When the fourth transition state in the aqueous cleavage of the Si-O bond of Si(OSiH3)2(NH2)-OSiH3 (a cluster model of silicon oxynitride) by HF (3 further explicit waters, etchant at 1 mol/L, associative path; at this point: Si-O breaks) is calculated with B3LYP-D4/C-PCM (remark: the vibrations don't confirm a saddle), the r(Si–O_leaving) is 2.816 Å and the magnitude of the unstable-mode frequency is 27 1/cm.

When the first intermediate in the aqueous cleavage of the Si-O bond of SiF3-OB(OH)3⁻ (a cluster model of borosilicate glass) by HF (3 further explicit waters, etchant at 1 mol/L, associative path; at this point: adduct) is calculated with B3LYP-D4/C-PCM, the r(Si–O_leaving) is 1.623 Å.

When the first transition state in the aqueous cleavage of the Si-O bond of Si(OCH3)2(CH2CH2CH3)-OCH3 by acid hydrolysis with H3O⁺ (3 further explicit waters, etchant at 1 mol/L, associative path; at this point: Si-O forms) is calculated with B3LYP-D4/C-PCM, the r(Si–O_leaving) is 1.810 Å, the magnitude of the unstable-mode frequency is 118 1/cm, the r(Si–O, forming) is 2.359 Å and the angle between the forming bond and the leaving-group bond is 173 °.

When the third intermediate in the aqueous cleavage of the Si-O bond of Si(OH)F2-OSiH3 (a cluster model of SiO2) by F⁻ (6 further explicit waters, etchant at 1 mol/L, associative path; at this point: adduct) is calculated with B3LYP-D4/C-PCM, the r(Si–O_leaving) is 1.806 Å.

When the intermediate in the aqueous cleavage of the Si-O bond of Si(CH3)(OH)2-OSiH3 (a cluster model of a low-k organosilicate) by NH2OH (by its O) (3 further explicit waters, etchant at 1 mol/L, associative path; at this point: adduct) is calculated with B3LYP-D4/C-PCM, the r(Si–O_leaving) is 1.753 Å.

We ran B3LYP-D4/C-PCM on the second intermediate in the aqueous cleavage of the Si-O bond of Si(OPO(OH)2)(OSiH3)2-OSiH3 (a cluster model of SiO2) by water (3 further explicit waters, in pure water, associative path; at this point: adduct) and found that its r(Si–O_leaving) is 1.687 Å.

When TS2 (Si(OSiH3)2(OH)-OSiH3 + H2SO4, Si–O cleavage, SiO2 cluster model, aq.) (3 further explicit waters, etchant at 1 mol/L, its parts already together, associative path; at this point: Si-O breaks) is calculated with B3LYP-D4/C-PCM, the r(Si–O_leaving) is 2.326 Å and the magnitude of the unstable-mode frequency is 100 1/cm.

We ran B3LYP-D4/C-PCM on aqueous SiF3-OSi(CH3)3 (before any attack on the bond shown by the dash) and found that its r(Si–O_leaving) is 1.567 Å.

When the first intermediate in the aqueous cleavage of the Si-O bond of Si(OH)-O at a corner of the prism Si6O9, on the edge between its two triangles, whose other corners bear H (a cluster model of SiO2) by HF2⁻ (3 further explicit waters, etchant at 1 mol/L, associative path; at this point: adduct) is calculated with B3LYP-D4/C-PCM, the r(Si–O_leaving) is 1.677 Å, the length of the new Si-F bond is 1.718 Å and the entering group–reaction centre–leaving group bond angle is 90 °.

We ran PBE0-D3(BJ) on gaseous Si(OMe)3(StBu) and found that its R(Si-O), central atom-ligand is 1.627 Å, its R(Si-S), central atom-ligand is 2.113 Å, its partial charge on the central Si from IAO population analysis is 1.57 e and its Bader charge of the central Si atom is 3.15 e.

When TS2 (SiF3-OSi(OH)F2 + HF, Si–O cleavage, SiO2 cluster model, aq.) (3 further explicit waters, etchant at 1 mol/L, associative path; at this point: Si-O forms) is calculated with B3LYP-D4/C-PCM, the r(Si–O_leaving) is 1.696 Å, the magnitude of the unstable-mode frequency is 66 1/cm, the r(Si–O, forming) is 2.793 Å and the angle between the forming bond and the leaving-group bond is 76 °.

When the second transition state in the aqueous cleavage of the Si-O bond of Si(OSi(OH)3)F2-OSi(OH)3 (a cluster model of SiO2) by OH⁻ (3 further explicit waters, etchant at 1 mol/L, associative path; at this point: Si-O breaks) is calculated with B3LYP-D4/C-PCM, the r(Si–O_leaving) is 2.338 Å and the magnitude of the unstable-mode frequency is 137 1/cm.

When the first transition state in the aqueous cleavage of the Si-O bond of Si(OSiH3)3-OH (a cluster model of SiO2) by F⁻ (3 further explicit waters, etchant at 1 mol/L, associative path; at this point: Si-F forms) is calculated with B3LYP-D4/C-PCM, the r(Si–O_leaving) is 1.632 Å, the magnitude of the unstable-mode frequency is 125 1/cm, the r(Si–F, forming) is 2.285 Å and the angle between the forming bond and the leaving-group bond is 83 °.

We ran ωB97X-D3(BJ) on the transition state of the gas-phase reaction CH3CH2OH + Si(OH)3(Si(OH)3) → SiH(OH)3 + Si(OH)3(OCH2CH3) (singlet path; second reactant: a molecular model of an oxygen vacancy, which is an Si-Si bond; surface modeled: silica) and found that its length of the developing silicon–oxygen bond is 1.82 Å and its Mayer bond order of the forming Si-O bond is 0.67.

We ran B3LYP-D4/C-PCM on TS2 (Si(OH)2F-OSi(OH)3 + H3PO4, Si–O cleavage, SiO2 cluster model, aq.) (3 further explicit waters, etchant at 1 mol/L, associative path; at this point: H transfer) and found that its r(Si–O_leaving) is 1.835 Å and its magnitude of the unstable-mode frequency is 562 1/cm.

We ran B3LYP-D4/C-PCM on the second transition state in the aqueous cleavage of the Si-O bond of Si(OSiH3)2(CH3)-OSiH3 (a cluster model of a low-k organosilicate) by water (helped by NH3) (3 further explicit waters, etchant at 1 mol/L, associative path; at this point: Si-O breaks) and found that its r(Si–O_leaving) is 2.287 Å and its magnitude of the unstable-mode frequency is 125 1/cm.

We ran B3LYP-D4/C-PCM on the first transition state in the aqueous cleavage of the Si-O bond of SiF2-O in the ring SiF2O(SiH2O)2 (a cluster model of strained SiO2) by water (helped by H3PO4) (3 further explicit waters, etchant at 1 mol/L, associative path; at this point: Si-O forms) and found that its r(Si–O_leaving) is 1.641 Å, its magnitude of the unstable-mode frequency is 81 1/cm, its r(Si–O, forming) is 2.169 Å and its angle between the forming bond and the leaving-group bond is 82 °.

When the third transition state in the aqueous cleavage of the Si-O bond of SiF2-O in the ring SiF2O(SiH2O)3 (a cluster model of SiO2) by HF with H3O⁺ (3 further explicit waters, etchant at 1 mol/L, its parts already together, associative path; at this point: Si-O breaks) is calculated with B3LYP-D4/C-PCM, the r(Si–O_leaving) is 2.195 Å and the magnitude of the unstable-mode frequency is 159 1/cm.

When the first intermediate in the aqueous cleavage of the Si-O bond of SiF3-OSi(OSiH3)3 (a cluster model of SiO2) by acid hydrolysis with H3O⁺ (3 further explicit waters, etchant at 1 mol/L, associative path; at this point: adduct) is calculated with B3LYP-D4/C-PCM, the r(Si–O_leaving) is 1.627 Å.

We ran B3LYP-D4/C-PCM on the sixth transition state in the aqueous cleavage of the Si-O bond of Si(OH)F2-OSiH3 (a cluster model of SiO2) by two HF (3 further explicit waters, etchant at 1 mol/L, its parts already together, associative path; at this point: Si-O breaks and H transfer) and found that its r(Si–O_leaving) is 2.937 Å and its magnitude of the unstable-mode frequency is 65 1/cm.

We ran B3LYP-D4/C-PCM on the first transition state in the aqueous cleavage of the Si-O bond of Si(OH)3-OH by HF with H3O⁺ (3 further explicit waters, etchant at 1 mol/L, its parts already together, associative path; at this point: Si-F forms and 3 H transfers) and found that its r(Si–O_leaving) is 1.697 Å, its magnitude of the unstable-mode frequency is 195 1/cm, its r(Si–F, forming) is 2.166 Å and its angle between the forming bond and the leaving-group bond is 177 °.

When the first saddle point along the Si–O bond-breaking path for Si(OSiH3)(OH)F-OSiH3 (SiO2 cluster model) + F⁻ in water (3 further explicit waters, etchant at 1 mol/L, associative path; at this point: Si-F forms) is calculated with B3LYP-D4/C-PCM, the r(Si–O_leaving) is 1.627 Å, the magnitude of the unstable-mode frequency is 147 1/cm, the r(Si–F, forming) is 2.369 Å and the angle between the forming bond and the leaving-group bond is 81 °.

When the fourth intermediate in the aqueous cleavage of the Si-O bond of Si(NHSiH3)2(OH)-OSiH3 (a cluster model of silicon oxynitride) by H3PO4 (3 further explicit waters, etchant at 1 mol/L, associative path; at this point: adduct) is calculated with B3LYP-D4/C-PCM, the r(Si–O_leaving) is 1.765 Å.

We ran B3LYP-D4/C-PCM on the second transition state (TS2) on the pathway in which HF2⁻ attacks Si(OSiH3)3-OH (a cluster representing SiO2) in water and breaks its Si–O bond (3 further explicit waters, etchant at 1 mol/L, associative path; at this point: 2 H transfers) and found that its r(Si–O_leaving) is 1.765 Å and its magnitude of the unstable-mode frequency is 599 1/cm.